Calculated properties

Within HSE06, a substitutional nickel impurity at the aluminum site in alpha-aluminum oxide (R-3c) (most favourable atomic arrangement for each defect charge) (remark: not checked against measurements) is found to have a change in formation energy at a hydrostatic volume change of -1.5% (charge +1, Fermi level at the valence band top) of -6 meV, a change in formation energy at a hydrostatic volume change of +1.5% (charge +1, Fermi level at the valence band top) of 6 meV, a change in formation energy at -2% biaxial strain in the (001) plane (charge +1, Fermi level at the valence band top) of 34 meV, a change in formation energy at +2% biaxial strain in the (001) plane (charge +1, Fermi level at the valence band top) of 156 meV, a change in formation energy at -1% strain under uniaxial stress along [100] in the most favourable orientation (charge +1, Fermi level at the valence band top) of 9 meV and a change in formation energy at +1% strain under uniaxial stress along [100] in the most favourable orientation (charge +1, Fermi level at the valence band top) of 30 meV.

antiperovskite Sc3InN (Pm-3m) (r2SCAN structure) was studied in HSE06 + Boltzmann transport with a constant mean free path (remark: the same calculation in r2SCAN missed its lab check), where its apparent carrier density from the size of the mean Hall coefficient at 295 K equals 1.56 ×10²² cm⁻³ and its Hall mobility at 295 K per nm of mean free path equals 2.01 cm²/(V s).